First-principles data

rev-vdW-DF2 gives stibioclaudetite (AsO3Sb) (P2_1/c) a net moment of 0.00 μB per atom.
r2SCAN gives SiGe on Ge7Sn at −2.5% strain, with Si–Si pairs (remark: positive if it keeps its carrier in the second material) a valence band offset of 0.423 eV and a conduction band offset of 0.206 eV.
DFT-PBEsol predicts that the GaSb structure under an imposed strain of +0.3% has an energy above the binaries of 0.0 meV per atom.
r2SCAN+rVV10 predicts that 1T-HfTe2 (P-3m1) has a calculated band gap of 0.00 eV.
HSE (33% exact exchange) defect energies in mass action gives GaAs, doped with 10^18.2 cm⁻³ Zn, grown at 640 °C with anion share 0.4 and 10^−1 bar of hydrogen, annealed at 475 °C (remark: in holes, at the solubility limit) a log10 of the doping limit per cm³ of 19.50.
DFT-r2SCAN gives Ca4O6Pt (C2/m) a net moment of 0.00 μB per atom.
DFT-r2SCAN predicts that AgAuS2 (C2/m) has a net moment of 0.00 μB per atom.
r2SCAN+rVV10 predicts that BiPt5 (C2/m) has a net moment of 0.00 μB per atom.